DFT results

A Cr-on-vanadium substitution in V3Te in Pm-3n (site fraction 1/24) was studied in r²SCAN+rVV10, where its substitution energy equals 0.98 eV.

A Pb-on-Al substitution in LiZn2AlO4 in I-42m (site fraction 1/5) was studied in GGA-PBEsol, where its substitution energy equals 6.38 eV.

A Fe-on-Ge substitution in chalcopyrite ZnGeAs2 (site fraction 1/8) was studied in GGA-PBEsol (remark: doubtful), where its substitution energy equals 1.39 eV.

A Si-on-Se substitution (site 1 of 2) in TaSe2 in Cm (site fraction 1/24) was studied in PET-OMat-S (machine-learned potential) (remark: doubtful: it includes the strain energy of another functional's geometry), where its substitution energy equals 2.47 eV.

An Al-on-Ti substitution (site 1 of 2) in Ti2VMoC4 in R3m (site fraction 1/8) was studied in r²SCAN+SOC (remark: doubtful: it includes the strain energy of another functional's geometry), where its substitution energy equals 2.71 eV.

Within r²SCAN, a Pt-on-Rh substitution (4-fold site) in La2Rh3CuAl4 in P-4m2 (site fraction 1/12) is found to have a substitution energy of -0.64 eV.

Within HSE, S substituting for Br in Tl5Te2Br in I4/mcm (1 in 4) (remark: doubtful: it includes the strain energy of another functional's geometry) is found to have a substitution energy of 1.68 eV.

Within r²SCAN+rVV10, Cd substituting for Sn (site 1 of 2) in Mn2FeSn3 in Cmmm (1 in 18) (remark: doubtful: it includes the strain energy of another functional's geometry) is found to have a substitution energy of 0.69 eV.

A Ge-on-C substitution in CdCN2 in R-3m (site fraction 1/16) was studied in GGA-PBEsol, where its substitution energy equals 2.91 eV.

Within MACE-MPA-0 (machine-learned potential), a Sb-on-Se substitution (site 2 of 2) in ordered PbS0.5Se0.5 in Pmmm (site fraction 1/6) is found to have a substitution energy of 1.73 eV.

A W-on-vanadium substitution in A15 V3Co (site fraction 1/24) was studied in AM05 (remark: doubtful: it includes the strain energy of another functional's geometry), where its substitution energy equals 0.45 eV.

A Si-on-Ge substitution in Cu2CdGeS4 in I-42m (site fraction 1/4) was studied in r²SCAN, where its substitution energy equals -0.93 eV.